First-principles data

Formula, Symmetry, Case, Method, Remark, Result
the reaction Rh(EtCp)(chd)* → Rh(cyclo[CH2CHCHCHCHCH])(EtCp)* + H* on Rh(100), -, "chd: 1,3-cyclohexadiene", harmonic transition-state theory on rev-vdW-DF2, "this method missed its lab check on barriers; an adsorbate's ring lies on the surface, and has nearly left its metal; a lower path, on which other bonds change too, may exist", "log10 of the backward rate constant in s⁻¹ (300 °C, per site at unit coverages) -26.5"
unmodified RuAl (110) surface, -, "ordered monolayer of the carboxylic acid C19H38O2 (R-COOH → RCOO* + ½ H2, R = octadecyl), 5.32 molecules per nm², 2 per cell", optB88-vdW on rev-vdW-DF2 geometries, this kind of calculation missed its lab check; r2SCAN+rVV10's magnetism here may be an artefact; such changes were mostly too negative; noisy by about 0.05 eV, change in work function on coating -1.55 eV
amorphous In-Ga-Zn oxide (In:Ga:Zn = 3:2:1), -, "O atom (of a hydroxyl; neighbours Ga at 1.87 Å (which has 4 O), In at 2.07 Å (6 O); H at 1.019 Å; 1.02 Å from the defect) at interstitial H (charge +1; as a hydroxyl; nearest metals Ga at 2.4 Å, In at 2.6 Å, In at 2.9 Å, In at 2.9 Å and In at 3.1 Å)", r²SCAN with a full core hole, such values missed their lab check; a learned potential made the glass; includes a lasting rearrangement of the glass, shift of the onset of the O K-edge absorption (relative to the same atom without the defect) 1.61 eV; shift of the centroid of the O K-edge absorption (relative to the same atom without the defect) 1.55 eV
clean GaP(110), -, "reaction NH3(g) → NH2* + H* (dissociative adsorption; NH2 goes to the Ga atom and H to the P atom) at two bonded surface atoms (bare Ga and bare P), 1.25 nm² cell", transition-state theory on rev-vdW-DF2//r²SCAN+rVV10, r2SCAN+rVV10 missed its lab check on barriers, "log10 of the rate of crossing the barrier in s⁻¹ (from the gas at 1 Torr, per free site, 400 °C) -1.6; log10 of the rate of crossing the barrier in s⁻¹ (from the gas at 1 Torr, per free site, 550 °C) -0.8; log10 of the rate of crossing the barrier in s⁻¹ (from the gas at 1 Torr, per free site, 700 °C) -0.2; log10 of the rate constant of crossing the barrier in s⁻¹ (from the adsorbed state, 400 °C) 0.0; log10 of the rate constant of crossing the barrier in s⁻¹ (from the adsorbed state, 550 °C) 2.3; log10 of the rate constant of crossing the barrier in s⁻¹ (from the adsorbed state, 700 °C) 4.0"
one Fe atom on free-standing monolayer 1H-MoSe2 with a vacancy of one Mo and all its six Se neighbours, -, -, r²SCAN+rVV10, this method missed its lab check; the empty opening is metastable, energy relative to the free atom (at the transition state for passing through) -4.96 eV; energy relative to bulk Fe (at the transition state for passing through) -0.08 eV; energy relative to an adatom on the pristine sheet (at the transition state for passing through) -3.29 eV
β-Si3N4(0001) surface terminated with 6.0 NH2 and 6.0 NH per nm², -, "band of the Si-N stretch of NH2 bonded to Hf and Si (4 modes per cell) at the reacting site after the step N-HfCl3* + NH3 → N-HfCl2(NH2)* + HCl (earlier: HfCl4 binds at N-H and loses Cl as HCl), 1.5 nm² cell", GGA-PBEsol, the product may have lower forms, mean length of the stretching bonds 1.764 Å
amorphous 2:3:1 indium-gallium-zinc oxide, -, "O atom (bonded to 2 Ga and 1 Zn; 2.74 Å from the defect) at an O vacancy holding one H (charge -1; as H on metal; the missing O was bonded to 3 In; nearest metals In at 1.8 Å, In at 2.3 Å, In at 2.5 Å, Zn at 2.9 Å and Ga at 3.0 Å)", LAK on r²SCAN geometries, "such values missed their lab check; a learned potential made the glass; metals trap two of the electrons, and in HSE06 such forms are almost never as stable as charge +1", quadrupole coupling C_Q of ¹⁷O 4.45 MHz
In-Zn-O in the amorphous phase (In:Zn at. ratio 2:1), -, "O atom (bonded to 2 In and 2 Zn; 3.89 Å from the defect) at an O vacancy (charge +2; the missing O was bonded to 4 In; nearest metals In at 2.4 Å, In at 2.4 Å, In at 2.7 Å, In at 2.9 Å and Zn at 3.6 Å)", HSE06 on r²SCAN geometries, such values missed their lab check; a learned potential made the glass, quadrupole coupling C_Q of ¹⁷O -2.46 MHz
otherwise clean InP(111)A-2x2, -, "reaction H* + H* → H2(g) (recombinative desorption) at two bonded surface atoms (In-H and P-H), 1.80 nm² cell", r²SCAN+rVV10, this method missed its lab check on barriers; a higher saddle may lie on the way, activation barrier 1.58 eV; reverse barrier (from the adsorbed products) 1.51 eV
rutile TiO2, P42/mnm, "Pt on Ti's site, charge +1, spin 1/2, about C1 symmetry", DD-PBE0 on HSE06 geometries, -, net spin on all the O atoms 0.73 electrons; net spin on all the Pt atoms 0.32 electrons; net spin on all the Ti atoms -0.04 electrons
gaseous Ni(acac), -, name: (acetylacetonato)nickel, G0W0@ωB97X-D3(BJ)//ωB97X-D3(BJ), not checked against measurements, "binding energy of occupied level 13 (counted from the highest, with levels of like energy grouped) 11.1 eV; binding energy of occupied level 14 (counted from the highest, with levels of like energy grouped) 12.4 eV; binding energy of occupied level 15 (counted from the highest, with levels of like energy grouped) 13.0 eV; binding energy of occupied level 16 (counted from the highest, with levels of like energy grouped) 13.6 eV; binding energy of occupied level 17 (counted from the highest, with levels of like energy grouped) 13.7 eV; binding energy of occupied level 18 (counted from the highest, with levels of like energy grouped) 14.2 eV"
(0001)-oriented GaN whose top Ga sites are 75% OH-covered and otherwise H2O-covered, -, "etch step *Ga + *OH + HF(g) + HF(g) → *Ga-F + HF(g) + H2O(g) (HF turning OH into H2O, with a second HF as the proton's relay), 1.05 nm² cell", rev-vdW-DF2//r²SCAN+rVV10, "not checked against measurements; a higher saddle may lie on the way; the polar slab has an unscreened field; the saddle covers only a later part of the step; the saddle covers only part of the step; the saddle may be that of another motion; the surface is metastable, as it has a lower form", reverse barrier (from an intermediate) 0.45 eV
Ti2AlN, P63/mmc, Na on Ti's site, r²SCAN, -, Bader charge of Na 0.76 e; magnetic moment of Na 0 μB; relaxation volume 6.9 Å³; shortest Na-N distance 2.27 Å; shortest Na-Al distance 2.79 Å
O vacancy with 2 N in place of 2 O beside it near the interface of monoclinic HfO2(001) on amorphous SiO2, -, 0.7 Å into the monoclinic HfO2 from interface 1, HISS, one site in one model; shallow levels aren't counted; involves a charge at which two N have bonded as N2 or its anion; the defect moves or rebonds away from this site; a nearby site is lower; a lower state of another sort isn't counted; includes a wider rearrangement of the stack; a more oxidized form may be more stable, stable charge with the Fermi level at the VBM of monoclinic HfO2 6 e; stable charge with the Fermi level at the CBM of monoclinic HfO2 -2 e
aqueous reaction HF + C6H5F3Si (SMILES F[Si](F)(F)c1ccccc1) → SiF4 + C6H6 (SMILES c1ccccc1), -, "undissociated molecules at 1 mol/L in pure water, no explicit solvent", PBE0-D3(BJ)/SMD//B3LYP-D4, checked against only a few measurements; the continuum hydrates HF too weakly, Gibbs energy of reaction at 25 °C -104.6 kJ/mol
AlI* + H* → Al* + HI* on the Al-terminated NiAl(100) surface, -, -, RPBE//rev-vdW-DF2, this method puts whole depositions too far uphill, reaction energy (each species adsorbed separately) 2.09 eV